{"formula": "scandium-doped wurtzite AlN, 16.7% of cation sites, column-ordered along the c direction", "case": "stress-free, Al40Sc8N48 cell", "xc": "DFT-LDA", "remark": "the same calculation in HSE06 missed its lab check", "calculated band gap (counting any defect levels) [eV]": 3.49}